First-principles data

According to PET-MAD-S 1.6 (machine-learned potential), Ge2Si7C (Cm) has a volume of 19 Å³ per atom.
At the PET-OMat-S (machine-learned potential) level, the (001) face of Pd8CuGe2 (Immm) (17.2 Å film) shows a surface energy of 1.3 J/m².
According to r²SCAN+rVV10, Ge14SbSe20 (R-3) has a density of states within about 0.4 eV of the Fermi level of 0.381 states/eV per atom.
At the HISS level, an atomically thin sheet of HfNb2Se6 shows a work function of 5.5 eV.